Computed values

At the rVV10 level, PdGeSe4 in P-1 shows a unit-cell edge length a of 3.730 Å, a b-axis length of 6.102 Å and a c-axis length of 6.444 Å.
According to r²SCAN, a neutral vacant O site (VO) (next to 4 Ga) in zinc gallium oxide ZnGa5O8 in I-4m2 (periodic cell with 28 atoms) has a D(E) averaged from about 0.4 eV below to about 0.4 eV above E_F of 0.035 states/eV per atom.
At the r²SCAN level, the Np-Pd-In compound Np2Pd2In in P4/mbm (remark: not the ground state; doubtful: the cells may be in different spin or electronic states, so their differences needn't come from the stated change) shows a D(E) averaged from about 0.4 eV below to about 0.4 eV above E_F of 0.991 states/eV per atom and an electron spin polarization in an energy window around E_F of 45.30 %.
At the MS-B86bl level, a Sb-for-Ge substitution (SbGe) in Ba4GeTeI2 in P2/m (site fraction 1/4) (remark: doubtful: it includes the strain energy of another functional's geometry) shows a ΔE_sub of -1.31 eV.
According to PET-OMAD-S (machine-learned potential), Ti8In2C3N3 in P-3m1 has an elastic stiffness c44 of 111.2 GPa and a polycrystalline Poisson's ratio ν (Hill average) of 0.235.
According to PET-OMAD-S (machine-learned potential), a W-for-Ti substitution (WTi) in anti-CdI2-type dititanium oxide in P-3m1 (site fraction 1/18) has a ΔE_sub of 2.23 eV.
According to r²SCAN, the (11-20) facet of Sc-Pd-Au-In compound Sc4Pd2AuIn in R-3m (7.1 Å slab) has a mean NN distance of 2.795 Å, a separation of the film's two opposite outermost atomic planes of 5.661 Å and a minimum nearest-neighbour distance of 2.635 Å.
At the PET-OMat-S (machine-learned potential) level, the chromium manganese ruthenium arsenide CrMnRuAs in F-43m shows a lowest optical phonon frequency at Γ (imaginary shown as negative) of 189.1 1/cm.